Calculated properties

We ran harmonic transition-state theory on rev-vdW-DF2 on the elementary step cyclo[C(CHCH₂)CHCHCHCHCH]* → cyclo[C(CHCH)CHCHCHCHCH]* + H* on the Ru(0001) surface (remark: this method missed its lab check on barriers) and found that its log10 of the forward rate constant in s⁻¹ at 200 °C is 8.8, its log10 of the forward rate constant in s⁻¹ at 300 °C is 9.5, its log10 of the forward rate constant in s⁻¹ at 400 °C is 10.1, its log10 of the site-normalized backward rate constant in s⁻¹ at unit coverages, 300 °C is 6.7 and its log10 of the reaction probability per gas-surface collision at 300 °C is 0.0. When the reaction MoO(OH)Br2* → MoO2Br2* + H* on Mo(111) is calculated with harmonic transition-state theory on rev-vdW-DF2 (remark: this method missed its lab check on barriers; only an estimate, as no saddle converged), the log10 of the forward rate constant in s⁻¹ at 200 °C is 8.5, the log10 of the forward rate constant in s⁻¹ at 300 °C is 9.2, the log10 of the forward rate constant in s⁻¹ at 400 °C is 9.8 and the log10 of the site-normalized backward rate constant in s⁻¹ at unit coverages, 300 °C is 0.4.